{"compound": "cubic boron phosphide", "system": "+2.4% strain along [001], no Poisson relaxation", "lab value": "unstrained BP (zincblende, F-43m): electron mass = 0.67 m_e (300 K)", "method": "GFN1-xTB (tight binding)", "effective mass of electrons [m_0]": 0.53}
{"compound": "rock-salt MgS", "space_group": "Fm-3m", "method": "PBEsol", "Poisson's ratio from the Hill-averaged bulk and shear moduli": 0.216, "longitudinal wave velocity of the polycrystalline aggregate [km/s]": 7.503, "transverse sound velocity v_t of the polycrystalline aggregate [km/s]": 4.517, "Debye temperature (elastic) [K]": 574.2}